trigonal molybdenum trioxide [P31c, trigonal]; r2SCAN+rVV10; calculated band gap: 2.76 eV [experiment: MoO3 (α, orthorhombic): band gap = 3.0 eV (bulk, approximate value)]
rhombohedral rubidium bromate [R3m, rhombohedral]; HSE06; calculated band gap: 5.41 eV
triclinic Be3 Br4 Po1 [P1, triclinic]; HSE06; calculated band gap: 4.10 eV
hexagonal cesium platinide [P63/mmc, hexagonal]; r2SCAN+rVV10; calculated band gap: 2.07 eV